Computed values

pristine Ru(0001), ordered monolayer of the alkyne C6H10 (R-C≡CH → RCC* + ½ H2, R = butyl) | BEEF-vdW on rev-vdW-DF2 geometries (remark: not checked against measurements; a small difference, which magnifies errors) | energy change per molecule added on taking the packing density from 3.97 to 4.54 per nm² (negative if energy is released) -1.1 eV | energy change per molecule added on taking the packing density from 4.54 to 5.29 per nm² (negative if energy is released) -2.5 eV
pristine W(110), ordered monolayer of the phosphonic acid C8H19O3P (R-PO(OH)2 → RPO3H* + ½ H2, R = octyl) | BEEF-vdW on rev-vdW-DF2 geometries (remark: not checked against measurements; a small difference, which magnifies errors) | energy change per molecule added on taking the packing density from 3.54 to 4.04 per nm² (negative if energy is released) -2.3 eV | energy change per molecule added on taking the packing density from 4.04 to 4.72 per nm² (negative if energy is released) -3.2 eV
pristine Cu(111), ordered monolayer of the phosphonic acid C4H11O3P (R-PO(OH)2 → RPO3* + H2, R = butyl) | BEEF-vdW on rev-vdW-DF2 geometries (remark: not checked against measurements; a small difference, which magnifies errors; at one density or more, includes a rearrangement of the surface; at one density or more, without spin, though the layer may be magnetic) | energy change per molecule added on taking the packing density from 4.55 to 5.21 per nm² (negative if energy is released) 3.3 eV
hydroxylated (0001) surface of α-Al₂O₃ with a bridging OH coverage of 15.3 per nm², ordered monolayer of the silanetriol C11H26O4Si (O-H* + R-Si(OH)3 → O-Si(OH)2R* + H2O, R = 11-hydroxyundecyl) | BEEF-vdW on rev-vdW-DF2 geometries (remark: not checked against measurements; the silanes aren't cross-linked; a small difference, which magnifies errors) | energy change per molecule added on taking the packing density from 3.41 to 5.11 per nm² (negative if energy is released) 0.7 eV
bare TiN(100), inhibitor layer of thiophene (bound by thiophene → C4H3S* + ½ H2), 1.78 nm² cell | rev-vdW-DF2//r2SCAN+rVV10 (remark: r2SCAN+rVV10 missed its lab check on layers' densities and losses; its electronic state is in doubt; this layer may not form) | mean reaction energy of the molecules added between 3.4 and 3.9 per nm² -0.16 eV | mean reaction energy of the molecules added between 3.9 and 4.5 per nm² 0.33 eV
α-cristobalite SiO₂(101) surface with 4.9 single silanol groups per nm², ordered monolayer of the silanetriol C8H20O3Si (O-H* + R-Si(OH)3 → O-Si(OH)2R* + H2O, R = octyl) | r2SCAN+rVV10 on rev-vdW-DF2 geometries (remark: not checked against measurements; the silanes aren't cross-linked; a small difference, which magnifies errors) | energy change per molecule added on taking the packing density from 2.45 to 4.90 per nm² (negative if energy is released) -1.2 eV
amorphous HfO₂ film surface with an areal OH density of 6.7/nm², inhibitor layer of isopropanol (bound by iPrOH + OH* → C3H7O* + H2O), 1.19 nm² cell | ωB97M-V//r2SCAN+rVV10 (remark: r2SCAN+rVV10 missed its lab check on layers' densities and losses; one patch of a glass that a learned potential made) | mean reaction energy of the molecules added between 0 and 0.8 per nm² -0.23 eV | mean reaction energy of the molecules added between 0.8 and 1.7 per nm² -0.28 eV | mean reaction energy of the molecules added between 1.7 and 2.5 per nm² -0.25 eV | mean reaction energy of the molecules added between 2.5 and 3.3 per nm² 0.01 eV | mean reaction energy of the molecules added between 3.3 and 4.2 per nm² -0.15 eV
bare Mo(110), inhibitor layer of trichloro(propyl)silane (bound by Si(nPr)Cl3 → SiC3H7* + 3 Cl*), 1.54 nm² cell | optB88-vdW//r2SCAN+rVV10 (remark: r2SCAN+rVV10 missed its lab check on layers' densities and losses; the first product reacted further) | mean reaction energy of the molecules added between 0 and 0.7 per nm² -5.54 eV | mean reaction energy of the molecules added between 0.7 and 1.3 per nm² -5.29 eV | mean reaction energy of the molecules added between 1.3 and 2 per nm² -4.14 eV
TiO₂(101) (anatase, clean surface), ordered monolayer of the amine C10H6F17N (R-NH2 → RNH2*, R = 1H,1H,2H,2H-perfluorodecyl) | BEEF-vdW on rev-vdW-DF2 geometries (remark: not checked against measurements; a small difference, which magnifies errors) | energy change per molecule added on taking the packing density from 2.07 to 2.58 per nm² (negative if energy is released) -1.7 eV | energy change per molecule added on taking the packing density from 2.58 to 3.45 per nm² (negative if energy is released) -2.0 eV
bare monoclinic WO3(001), ordered monolayer of the thiol C11H22S (R-SH → RS* + H*, R = undec-10-enyl, H* on a surface anion) | r2SCAN+rVV10 on rev-vdW-DF2 geometries (remark: not checked against measurements; a small difference, which magnifies errors; at one density or more, protons moved, so the layer isn't quite the equation's product) | energy change per molecule added on taking the packing density from 1.84 to 3.69 per nm² (negative if energy is released) -1.8 eV